Al substituting for the Si atom at a dangling-bond site (three C back bonds) near the interface between SiO₂ and the polar faces of 4H-SiC, 0.8 Å deep in 4H-SiC, interface 1, Si-face (0001) 4H-SiC/SiO₂ / HISS (remark: one site in one model; a hybrid's energy for a metal is a doubtful reference; not checked against measurements) / passivation reaction energy (negative if exothermic) exchanging atoms with fcc Al and Si (Fermi level at mid-gap of 4H-SiC): -0.94 eV